DFT results

With HSE06, we obtain for Co at the Al position in rhombohedral LaAlO₃ (total magnetic moment 3 μB for q = -1 and 2 μB for q = -2) a total mass-weighted distortion ΔQ (-1/-2) of 2.26 amu^½ Å and a largest shift in atomic position between the relaxed -1 and -2 charge states of 0.08 angstrom. Calculations on C at the O position in MgO (total magnetic moment 2 μB for q = 0 and 1 μB for q = -1) with HISS yield a total mass-weighted distortion ΔQ (0/-1) of 1.41 amu^½ Å and a largest shift in atomic position between the relaxed 0 and -1 charge states of 0.10 angstrom. Calculations on interstitial Cu in α-Al2O3 [R-3c] (net spin 1 μB at charge +2 and 0 μB at charge +1) with HSE06 yield a total mass-weighted distortion ΔQ (+2/+1) of 1.39 amu^½ Å and a largest shift in atomic position between the relaxed +2 and +1 charge states of 0.13 angstrom. With HSE06, we obtain for Mn at the Al position in AlN (total magnetic moment 4 μB for q = 0 and 5 μB for q = -1) a total mass-weighted distortion ΔQ (0/-1) of 1.20 amu^½ Å and a largest shift in atomic position between the relaxed 0 and -1 charge states of 0.20 angstrom. Calculations on B on Ge's site next to S on Ge's site in diamond-cubic Ge [Fd-3m] (net spin 0 μB at charge +1 and 1 μB at charge 0) with r²SCAN yield a total mass-weighted distortion ΔQ (+1/0) of 3.10 amu^½ Å and a largest shift in atomic position between the relaxed +1 and 0 charge states of 0.22 angstrom. With HISS, we obtain for a pair made of C at the N position and B at the Si position in β-Si₃N₄ [P6₃/m] (N site type: 3 × Si at mean 1.73 Å, spin polarization 0 μB at q = +2 and 1 μB at q = +1) a total mass-weighted distortion ΔQ (+2/+1) of 3.87 amu^½ Å and a largest shift in atomic position between the relaxed +2 and +1 charge states of 0.57 angstrom. Calculations on a pair made of a Si interstitial and a substitutional Bi dopant in Si (total magnetic moment 1 μB for q = 0 and 0 μB for q = -1) with r²SCAN (remark: it has rearranged away from the named sites) yield a total mass-weighted distortion ΔQ (0/-1) of 0.82 amu^½ Å and a largest shift in atomic position between the relaxed 0 and -1 charge states of 0.05 angstrom. With HSE06, we obtain for Na at the In position in bixbyite In₂O₃ (In site type: 6 × O at mean 2.19 Å, spin polarization 1 μB at q = +1 and 0 μB at q = 0) (remark: the same atoms are lower as another defect) a total mass-weighted distortion ΔQ (+1/0) of 2.87 amu^½ Å and a largest shift in atomic position between the relaxed +1 and 0 charge states of 0.18 angstrom.